First-principles data

r2SCAN+SOC run on Sc3IrGa5(10-10) surface in P-62m, 22.8 Å film finished: density of states within about 0.2 eV of the Fermi energy = 0.425 states/eV per atom